compound, functional, remark, adatom–S bond length (shortest) at the most stable site [Å], "adsorption height at the most stable site, measured from the clean surface's topmost atom [Å]", net atomic charge from Bader analysis at the most stable site [e], unsigned Hirshfeld spin moment of the adatom in its ground-state adsorption site [Bohr magnetons]
single Au atom adsorbed on monolayer 1T-HfS2, r2SCAN+rVV10, may depend on the cell and k-mesh, 2.26, 0.71, 0.05, 0.00
a single Al adatom on monolayer WS2 under 3% of biaxial tension, r2SCAN+rVV10, may depend on the cell and k-mesh, 2.61, 1.76, 0.97, 0.01
a single Na adatom on monolayer 1T-ZrS2, r2SCAN+rVV10, may depend on the cell and k-mesh, 2.74, 1.74, 0.90, 0.00